Computed values

With DFT (r2SCAN), we obtain for the complex formed by substitutional scandium on the silicon site and a silicon-on-carbon antisite defect (Sc_Si–Si_C) in 4H-carborundum (4H polytype, charge state +3, point group Cs) an average Si–C bond length over 3 bonds to the defect Si of 1.862 Å and a total spin moment m_spin of 0 μB.